| compound | case | method | remark | initial-state O 1s core-level binding energy shift relative to the O average in the defect-free film [eV] | initial-state O 1s core-level binding energy shift relative to the same atom in the defect-free structure [eV] |
|---|---|---|---|---|---|
| InGaZnO4 in the amorphous phase | O atom (bonded to 2 Ga and 2 Zn; 2.63 Å from the defect) at an O vacancy (charge +2; the missing O was bonded to 1 In, 1 Ga and 2 Zn; nearest metals Zn at 1.9 Å, Ga at 2.4 Å, Zn at 2.5 Å, In at 2.6 Å and Ga at 3.4 Å) | r²SCAN | not checked against measurements; a learned potential made the glass; includes a lasting rearrangement of the glass; without the cell's charged background, about 0.2 eV higher per unit of positive charge; with the core hole its sign may differ | 0.43 | 0.42 |